Compound & Symmetry & Functional & Result & lab value \\
\hline
Sn$_2$Ni$_2$Mg$_{13}$ & Immm & r²SCAN & density 3.13 g/cm³; energy above competing phases 68 meV/atom; cohesive energy 2.31 eV/atom; states at Fermi level 0.38 per eV per atom & - \\
Cr$_5$Mn$_2$O$_{12}$ & P-1 & r2SCAN+U & density 5.03 g/cm³; energy above competing phases 29 meV/atom & - \\
VCa$_2$N$_3$ & C2/c & r²SCAN & density 3.43 g/cm³; energy above competing phases -144 meV/atom; cohesive energy 5.28 eV/atom & - \\
PrBr$_3$ & P6$_3$/m & r2SCAN+rVV10 & density 5.22 g/cm³; energy above competing phases -248 meV/atom & density 5.28 g/cm³ \\